Simulation summary

* HfTi3Nb2Mo2 in R3m, (01-18) surface: DFT (r2SCAN) surface energy 2.2 J/m²
* Ca2BeH2F4(114) surface in No. 121: r2SCAN+rVV10 surface energy 0.4 J/m²
* YOsBeB(110) surface in No. 33: DFT (r2SCAN) surface energy 2.1 J/m²
* La2YMg2(01-15) surface in No. 166: DFT (r2SCAN) surface energy 0.9 J/m²
* Re2IrAl3Ge2(110) surface in No. 99: DFT (r2SCAN) surface energy 1.7 J/m²
* La3Ga3Al2SnO14 in P321, (20-21) surface: DFT (r2SCAN) surface energy 1.3 J/m²
* NiGeO3(110) surface in No. 61: r2SCAN+U surface energy 1.2 J/m²
* Mn4AlSi3 in R3, (10-11) surface: DFT (r2SCAN) surface energy 1.8 J/m²
* Mg2Ge5N8(100) surface in No. 11: DFT (r2SCAN) surface energy 1.4 J/m²
* Li2AuAlAs2 in I-42d, (112) surface: DFT (r2SCAN) surface energy 0.5 J/m²
* Ho6ReO12(21-31) surface in No. 148: DFT (r2SCAN) surface energy 1.1 J/m²
* ZrB12 in Fm-3m, (211) surface: DFT (r2SCAN) surface energy 3.0 J/m²